Simulation summary

Calculations on the (11-20) surface of LiCuS (P63/mmc) (5.8 Å film) with r2SCAN meta-GGA yield a VBM depth below vacuum of 5.40 eV.
Calculations on monoclinic Al4In3PAs6 (Cm, No. 8) with DFT (PBE) yield a harmonic mean of the directional hole effective masses of 0.144 m_e.